Computed values

amorphous InGaZnO₄ cooled from the melt at 3 K/ps, O atom (bonded to 2 In and 1 Ga at 1.81 to 2.19 Å), defect-free, quenched sample 2 by LAK on r2SCAN geometries (remark: such values missed their lab check; a learned potential made the glass) → NQCC C_Q for ¹⁷O 3.93 MHz
a-SiO₂ with 4.1 OH/nm², reaction O-H* + SiMe3Cl → O-SiMe3* + HCl (first ligand exchange), 1.45 nm² cell by transition-state theory on ωB97M-V//r2SCAN+rVV10 with a CCSD(T) cluster correction (remark: r2SCAN+rVV10 missed its lab check on barriers; one patch of a glass that a learned potential made; the reference surface relaxed to a lower form) → log10 k (s⁻¹) for barrier crossing from the adsorbed state, 300 °C -0.8, log10 k (s⁻¹) for barrier crossing from the adsorbed state, 400 °C 1.0